At the PBE level, Sn₄S₅TeSe₂ (Cm, monoclinic) shows an aggregate shear-wave velocity V_S of 2.044 km s⁻¹ and an elastic Debye temperature θ_D of 225.9 K.
According to MACE-MPA-0 (machine-learned potential), BaSrCd2As4O14 (P1) has an aggregate shear-wave velocity V_S of 2.323 km s⁻¹ and an elastic Debye temperature θ_D of 313.3 K.
According to MACE-MPA-0 (machine-learned potential), CoIrGa₆ (Pmn2₁, orthorhombic) has an aggregate shear-wave velocity V_S of 2.472 km s⁻¹ and an elastic Debye temperature θ_D of 320.8 K.
At the MACE-MPA-0 (machine-learned potential) level, ordered Mg₀.₇₅Cd₀.₂₅O (P-43m, cubic) shows an aggregate shear-wave velocity V_S of 3.055 km s⁻¹ and an elastic Debye temperature θ_D of 430.4 K.
According to PET-OMAD-S+D3(BJ) (machine-learned potential), Zn6Ga2AlBN8 (P1) has an aggregate shear-wave velocity V_S of 2.490 km s⁻¹ and an elastic Debye temperature θ_D of 355.9 K.
At the PBEsol level, SnGeSi2O8 (Pmmm) shows an aggregate shear-wave velocity V_S of 4.978 km s⁻¹ and an elastic Debye temperature θ_D of 781.2 K.
According to PET-OMAD-S (machine-learned potential), Hf2ScN3 (Immm) has an aggregate shear-wave velocity V_S of 3.935 km s⁻¹ and an elastic Debye temperature θ_D of 577.7 K.
According to PET-OMat-S (machine-learned potential), AuCo₂NiSn₄ (P2/m, monoclinic) has an aggregate shear-wave velocity V_S of 2.007 km s⁻¹ and an elastic Debye temperature θ_D of 252.8 K.
At the PET-OMat-S (machine-learned potential) level, K4NiPdAs4 (C2/m) shows an aggregate shear-wave velocity V_S of 1.733 km s⁻¹ and an elastic Debye temperature θ_D of 188.1 K.
At the PBE level, KAuO₂ (P2₁/c, monoclinic) shows an aggregate shear-wave velocity V_S of 1.974 km s⁻¹ and an elastic Debye temperature θ_D of 258.5 K.
At the PBE level, NaLiTaNbO₆ (R3, rhombohedral) shows an aggregate shear-wave velocity V_S of 3.093 km s⁻¹ and an elastic Debye temperature θ_D of 451.6 K.
According to PBEsol, Cs₂AgBiI₅Br (I4mm, tetragonal) has an aggregate shear-wave velocity V_S of 1.287 km s⁻¹ and an elastic Debye temperature θ_D of 124.4 K.
At the rigid-ion Morse (force field) level, Zn₂SnGeO₆ (R3, rhombohedral) shows an aggregate shear-wave velocity V_S of 3.294 km s⁻¹ and an elastic Debye temperature θ_D of 501.8 K.
At the PET-OMat-S (machine-learned potential) level, Be₆TeSe₅ (Cm, monoclinic) shows an aggregate shear-wave velocity V_S of 3.392 km s⁻¹ and an elastic Debye temperature θ_D of 424.1 K.
According to PET-MAD-S 1.6 (machine-learned potential), YAlSc₄In₂N₈ (C2/m, monoclinic) has an aggregate shear-wave velocity V_S of 4.634 km s⁻¹ and an elastic Debye temperature θ_D of 673.3 K.
At the PBEsol level, ordered RuTe₁.₂₅Se₀.₇₅ (R3, rhombohedral) shows an aggregate shear-wave velocity V_S of 3.143 km s⁻¹ and an elastic Debye temperature θ_D of 382.3 K.
At the WC level, ordered Al₀.₂₅In₀.₇₅P (P-43m, cubic) shows an aggregate shear-wave velocity V_S of 2.867 km s⁻¹ and an elastic Debye temperature θ_D of 328.0 K.
At the SevenNet-0 (machine-learned potential) level, Pt₆CoPdSi₈ (Pm, monoclinic) shows an aggregate shear-wave velocity V_S of 1.726 km s⁻¹ and an elastic Debye temperature θ_D of 236.6 K.
According to PET-OMat-S (machine-learned potential), Sc₃In₂Ga₃BAl₃N₁₂ (P3, trigonal) has an aggregate shear-wave velocity V_S of 3.993 km s⁻¹ and an elastic Debye temperature θ_D of 576.6 K.
According to SevenNet-0 (machine-learned potential), L12 PdPt₃ has an aggregate shear-wave velocity V_S of 1.632 km s⁻¹ and an elastic Debye temperature θ_D of 219.7 K.
At the MACE-MPA-0 (machine-learned potential) level, ordered PtAl₀.₂₅Ga₁.₇₅ (P-43m, cubic) shows an aggregate shear-wave velocity V_S of 1.344 km s⁻¹ and an elastic Debye temperature θ_D of 173.2 K.
At the MACE-MPA-0 (machine-learned potential) level, InScGaAlO₆ (Cm, monoclinic) shows an aggregate shear-wave velocity V_S of 3.683 km s⁻¹ and an elastic Debye temperature θ_D of 532.2 K.
At the PET-OMAD-S (machine-learned potential) level, ordered PdTe₁.₂₅Se₀.₇₅ (R3, rhombohedral) shows an aggregate shear-wave velocity V_S of 1.715 km s⁻¹ and an elastic Debye temperature θ_D of 205.1 K.
According to PET-OMat-S (machine-learned potential), NiRu3Si8 (Pm-3m) has an aggregate shear-wave velocity V_S of 3.046 km s⁻¹ and an elastic Debye temperature θ_D of 415.4 K.